OFR2 run on Zn2AuCu [P4/mmm] finished: theoretical VBM–CBM gap = 0.00 eV